First-principles data

1. cubic yttrium oxide, F_O–Zr_Y, charge +1, spin 1/2, on the Y site with 6 O at a mean 2.28 Å, about C1 symmetry, nucleus: Y with 6 O at 2.24 to 2.33 Å, 3.62 Å from the atom with the most spin: PBEsol on HSE06 geometries (remark: hardly checked against measurements for such a metal; the isotropic part lacks core polarization) A_iso(⁸⁹Y) -4.64 MHz, A_dip(⁸⁹Y) (A∥ = A_iso + 2A_dip) -1.48 MHz
2. sapphire (alumina), Cl_O–Y_Al, charge +2, spin 1/2, about C1 symmetry, nucleus: Y with 9 O at 2.07 to 3.01 Å and 1 Cl at 2.55 Å, part of the defect, 4.1 Å from the atom with the most spin: hybrid DFT (HSE06) (remark: the isotropic part lacks core polarization) A_iso(⁸⁹Y) -9.14 MHz, A_dip(⁸⁹Y) (A∥ = A_iso + 2A_dip) -2.94 MHz